Computed values

α-cristobalite SiO2(101) with 4.9 single silanols per nm², band of the C-C stretch of CH bonded to two C and Hf (mixed with the bend of CH bonded to two C and Hf; C-C stretch of CH3 bonded to C; the 3rd highest in wavenumber of 3 such; 2 modes per cell) at the reacting site after the step O-H* + Hf(MeCp)2Me(OMe) → O-Hf(MeCp)2(OMe)* + CH4, 1.6 nm² cell
functional: GGA-PBEsol
remark: the product may have lower forms
⟨d⟩ of the stretching bonds: 1.421 angstrom

bare Si(001)-2×1, band of the antisymmetric Si-H stretch of SiH2 bonded to C and Ge (one mode per cell) at the reacting site after the step SiH3CH3(g) → SiH2CH3* + H* (at neighbouring atoms of two dimers in one row (bare Ge and bare Ge)), 2.4 nm² cell
functional: rev-vdW-DF2
remark: the product may have lower forms
⟨d⟩ of the stretching bonds: 1.496 angstrom